First-principles data

compound  symmetry  case  method  result
tetragonal Fe3CoN  #123  double counting: fixed, bands: r2scan, kelvin: 600  r2SCAN+DMFT at 600 K with a fixed double counting  percentage of magnetic-ion-derived states at the poorer edge of the DMFT gap Eg, reported as 0 if Eg is zero or set by a wide band 0.00 %; mean persistent Fe moment (DMFT) 1.90 μB
hexagonal Cs2Pt  #194  -  r²SCAN  atomic volume 38.0 Å³/atom